{"formula": "YCuInGa4", "sg": "P4/mmm", "xc": "DFT (PBEsol)", "elastic constant C33 [GPa]": 143.4, "elastic constant C44 [GPa]": 20.91, "Poisson's ratio (Hill average)": 0.329, "longitudinal speed of sound in a polycrystal [km/s]": 4.105, "transverse speed of sound in a polycrystal [km/s]": 2.074, "elastic Debye temperature [K]": 261.8}
{"formula": "Mg2HgI4", "sg": "#166", "xc": "vdW-DF2", "elastic constant C33 [GPa]": 14.99, "elastic constant C44 [GPa]": 3.13, "Poisson's ratio (Hill average)": 0.286}